Task: estimate the r2SCAN+rVV10 result for sodium silver technetium chloride (NaAg2TcCl8) [P2/m, monoclinic].
Answer: ρλ figure of merit along the worst transport axis 782 ×10⁻¹⁶ Ω m²

Task: estimate the DFT (r2SCAN) result for Gd2Ba2Si4O13 [C2/c, monoclinic].
Answer: mean Bader basin volume V_Bader of Ba 23.7 Å^3, mean Bader basin volume V_Bader of Gd 14.4 Å^3, mean Bader basin volume V_Bader of Si 2.8 Å^3 and mean Bader basin volume V_Bader of O 15.4 Å^3

Task: estimate the r2SCAN shifted to the HSE06 gap result for strontium bismuth titanium oxide (SrBi2TiO6) [R3, rhombohedral].
Answer: static index of refraction (electronic only) 2.31, electronic dielectric constant 5.34, index of refraction n for 589 nm light 2.42, optical birefringence (λ → ∞) 0.121, optical anisotropy Δn (589 nm) 0.150 and reciprocal dispersive power 17

Q: What does DFT (r2SCAN) give for Yb5Si4 [Pnma]?
A: The 5d-projected electron count per Yb site in the occupied bands is 1.8, the centre of gravity of the occupied Yb 5d states with respect to the Fermi energy is -2.73 eV, the 4f-projected electron count per Yb site in the occupied bands is 13.6, the centre of gravity of the occupied Yb 4f states with respect to the Fermi energy is -0.71 eV, the 3p-projected electron count per Si site in the occupied bands is 3.0 and the centre of gravity of the occupied Si 3p states with respect to the Fermi energy is -2.07 eV.

Q: What does hybrid DFT (HSE06) give for Fr2GeTe3O12 [R-3m, rhombohedral]?
A: The theoretical electronic band gap is 2.20 eV.

Task: estimate the r2SCAN+rVV10 result for lithium terbium erbium telluride (Li4Tb3ErTe8) [R-3m, rhombohedral].
Answer: electron density-of-states effective mass 0.89 m₀, conduction-band effective DOS at 300 K 2.1e+19 cm⁻³, spacing of the two lowest CBs 0.01 eV, hole effective mass 0.57 m₀, valence band DOS mass 1.6 m₀ and effective density of states in the valence band at 300 K 5.1e+19 cm⁻³

Q: What does r2SCAN+rVV10 give for mercury rhenium oxide (Hg2ReO5) [P-1, triclinic]?
A: The bulk modulus divided by modulus of rigidity is 3.13, the longitudinal speed of sound is 2.46 km s⁻¹, the transverse acoustic velocity is 1.16 km s⁻¹, the average sound velocity is 1.31 km s⁻¹, the Debye temperature TD is 151 K and the minimum lattice thermal conductivity is 0.40 W m⁻¹ K⁻¹.

Q: What does r2SCAN+U+rVV10 give for CrRb2BrCl3 [Aea2, orthorhombic]?
A: The saturation magnetization is 0.23 T.
In the lab, CrRb2BrCl3 (phase not stated) shows a saturation magnetisation of 0.225 T.

Task: estimate the DFT (r2SCAN) result for yttrium iron silver carbide (Y2FeAgC) [P4/mmm, tetragonal].
Answer: magnetization M 0.00 μB per atom

Q: What does DFT (r2SCAN) give for the Sc-Mg-Rh-Pt compound Sc5Mg2RhPt2 [P4/mbm, tetragonal]?
A: The width of the energy range where the principal components of Re ε differ in sign is 0.00 eV and the mean imaginary dielectric constant ε₂ due to interband transitions at wavelengths of 800 to 2500 nm is 40.

Task: estimate the r2SCAN+rVV10 result for BiAuSnTe3 [P21/m].
Answer: hole effective mass along the b axis 0.10 m₀, hole mass 9° off [101] 0.81 m₀ and hole effective mass along [10−1] 2.8 m₀

Task: estimate the DFT (r2SCAN) result for cesium potassium magnesium hydride (CsKMgH4) [Cmcm, orthorhombic].
Answer: theoretical electronic band gap 3.45 eV